| Compound | Space group | Case | Theory | Remark | Result |
|---|---|---|---|---|---|
| clean Si(001)-2×1 | - | reaction SiH4(g) → SiH3* + H* (dissociative adsorption) at facing atoms of two dimer rows (bare Si and bare Si), 2.36 nm² cell | rev-vdW-DF2//r2SCAN+rVV10 | not checked against measurements | adsorption energy prior to reaction, negative for binding -0.39 eV |
| β-Si3N4 | P63/m, no. 176 | magnesium incorporated on the silicon sublattice next to a silicon antisite on the nitrogen site, charge 0, Cs symmetry, local vibrational mode: the only one, mostly of atoms other than the defect's Si, in a phonon gap | r²SCAN | - | squared amplitude of the normalised mass-weighted eigenvector on one N atom at a distance of 1.87 Å from the defect Si 0.34; squared amplitude of the normalised mass-weighted eigenvector on one N atom at a distance of 2.00 Å from the defect Si 0.10; squared amplitude of the normalised mass-weighted eigenvector on one N atom at a distance of 1.99 Å from the defect Si 0.10; fractional contribution of a nearby silicon atom to the kinetic energy of the mode (greater of 2 such contributions) 0.07; normalised kinetic energy distribution (KED) weight of the Si atom contributing less to the mode out of 2 nearby 0.06 |
| reaction MoOCl3(g) + SiHCl3(g) → MoO(SiCl3)Cl2(g) + HCl(g) | - | - | PBE0-D3(BJ)//ωB97X-D3(BJ) | not checked against measurements | enthalpy of the doublet transition state relative to the separated reactants at 298 K 100.2 kJ mol⁻¹ |
| GaN | - | vacancy on the gallium sublattice next to an interstitial hydrogen atom, charge -1, spin 1/2, about C1 symmetry, nucleus: Ga with 4 N at 1.92 to 1.95 Å, 1.94 Å from the atom with the most spin | HSE06 | - | atomic spin population (Voronoi partitioning) -0.002 electrons; l = 0 projected spin population in the atom's PAW sphere -0.005 electrons; l = 1 component of the spin population in the atom's PAW sphere -0.011 electrons; integrated d spin density inside the atomic PAW sphere 0.010 electrons |